Computed values

Task: estimate the transition-state theory on r2SCAN+rVV10 result for the reaction Hf(MeCp)2Me(OMe) → C14H19HfO* + H* (by C-H scission; Hf(MeCp)2Me(OMe) = methoxo(methyl)bis(methylcyclopentadienyl)hafnium) at a full inhibitor layer of butylphosphonic acid (bound by BuPO3H2 → PC4H10O3* + ½ H2; 5.4 per nm²) on bare W(110) surface (10 Pa gas pressure, 1.48 nm² cell) (remark: not checked against measurements; from a constrained structure, not a true saddle; the inhibitors move aside, over an unknown barrier; with estimated vibrations).
Answer: log10 of the pre-exponential factor for the reaction from the adsorbed state in s⁻¹ at 250 °C 10.7 and log10 k_fwd (k_fwd in s⁻¹, adsorbed reactant) at 250 °C -62.0

Q: What does r2SCAN on r2SCAN+rVV10 geometries give for a Cl atom (bonded to Si, and to Ru of the surface) of intact adsorbed Si(nPr)Cl3 on Ru(0001), with a quarter layer of O in hcp hollows (2×2) (coverage 0.99 per nm²) (remark: at best metastable, as a reacted form is lower)?
A: The ground-state QTAIM charge of Cl is -0.71 e, the QTAIM charge of Cl in the presence of the core hole, including the hole's charge is -0.10 e and the increase in the adsorbate's Bader electron population with the core hole (an overestimate of the charge transfer) is 0.40.

Task: estimate the r2SCAN+rVV10 result for ZrO2 in the polar orthorhombic phase (space group Pca2_1, No. 29) with uncompensated V_O on 3.12% of O sites ((001)-oriented film, -2% biaxial strain, Zr32O62 supercell) (remark: not checked against measurements).
Answer: mean static relative permittivity at constant strain 23.6, εzz^S (static, z along the film normal) 25.9, one third of the trace of the optical dielectric tensor 5.51, static dielectric constant along the long a axis at fixed strain 20.5, constant-strain static dielectric constant, b-axis component 24.4 and polar-axis (c) static dielectric constant, strain-clamped 25.9

Q: What does r2SCAN+rVV10 give for hydroxylated monoclinic HfO2(-111) (2.3 terminal OH and 2.3 bridging OH per nm²) with adsorbed MoOCl4 (molecularly adsorbed at 0.76 per nm²) (remark: not checked against measurements; partly dissociated, with a bond stretched by over 18%; a bond of the surface opens)?
A: The E_ads (negative for stable adsorption) is -2.59 eV.